Computed values

HSE06 run on Ca7PbO4Po4 (I-42m) finished: mixing enthalpy with respect to P4/nmm Pb2OPo and P4/nmm Ca2OPo = 32.10 meV atom⁻¹
LDA run on CaPbOPo (P4/nmm) (remark: doubtful: it includes the strain energy of another functional's geometry) finished: mixing enthalpy with respect to P4/nmm Pb2OPo and P4/nmm Ca2OPo = 139.2 meV atom⁻¹